mBEEF run on Sc2InSe (R3m) finished: volume per atom = 22.6 A^3/atom